| Crystal | Space group | Case | Functional | Result |
|---|---|---|---|---|
| calcium metagermanate wollastonite | P-1 | - | r2SCAN | κL along the highest-κ direction at 300 K (r2SCAN, BTE) 3.08 W/m·K |
| CaZn2As2 | P-3m1 | temperature: 300 | r2SCAN | κL along the highest-κ direction at 300 K (r2SCAN, BTE) 5.43 W/m·K; directionally averaged lattice thermal conductivity κl at 300 K for a monoisotopic composition (Peierls–Boltzmann equation, r2SCAN) 4.78 W/m·K; four-phonon contribution to the total scattering rate of heat-carrying phonons at 300 K (BTE, r2SCAN) 7.2 %; phonon mean free path at 50% cumulative lattice thermal conductivity at 300 K (BTE, r2SCAN) 41.5 nm; lattice thermal conductivity along the a axis at 300 K from the Boltzmann transport equation with r2SCAN 5.43 W/m·K; BTE-calculated b-direction phonon thermal conductivity κph at 300 K in r2SCAN 5.43 W/m·K |
| CdZn3S4 | P-43m | - | r2SCAN | κL along the highest-κ direction at 300 K (r2SCAN, BTE) 14.98 W/m·K |
| Zr3GeO8 | I-42m | - | r2SCAN | κL along the highest-κ direction at 300 K (r2SCAN, BTE) 4.91 W/m·K |